Calculated properties

Crystal  Space group  System  Method  Remark  Integrated p spin density inside the atomic PAW sphere [electrons]
monoclinic HfO$_{2}$  P2$_{1}$/c  substitutional Ag impurity at the Hf site (Ag$_\text{Hf}$), charge -2, spin 1/2, about C1 symmetry, nucleus: O with 3 Hf at 2.13 to 2.19 Å and 1 Ag at 2.23 Å, 2.23 Å from the atom with the most spin  HSE  -  0.097
monoclinic ZrO$_{2}$  P2$_{1}$/c  substitutional Mn impurity at the Zr site (Mn$_\text{Zr}$), charge -1, spin 2, about C1 symmetry, nucleus: O with 1 Mn at 1.93 Å and 2 Zr at 2.06 Å, 1.93 Å from the atom with the most spin  HSE  -  -0.029
HfZrO$_{4}$  Pc  Mg–C defect pair (Mg$_\text{Hf}$–C$_\text{O}$), polar orthorhombic phase, Hf and Zr in alternate (001) planes, charge -1, spin 1/2, on the O site with 2 Hf and 1 Zr at a mean 2.11 Å, about C1 symmetry, nucleus: O with 1 C at 1.40 Å, 1 Mg at 2.01 Å and 1 Zr at 2.14 Å, 1.4 Å from the atom with the most spin  HSE  -  0.088
GaN  -  Be–B defect pair (Be$_\text{i}$–B$_\text{Ga}$), charge +1, spin 1/2, about Cs symmetry, nucleus: N with 1 B at 1.64 Å, 1 Be at 1.80 Å and 3 Ga at 2.04 to 2.11 Å, 1.64 Å from the atom with the most spin, mean of 2 alike  HSE  this charge is never the stable one  0.026
wurtzite AlN  P63mc  Be on Al's site next to Zn on Al's site, charge -1, spin 1/2, about Cs symmetry, nucleus: N with 1 Be at 1.84 Å and 3 Al at 1.87 Å, 2.78 Å from the atom with the most spin  HSE  -  0.063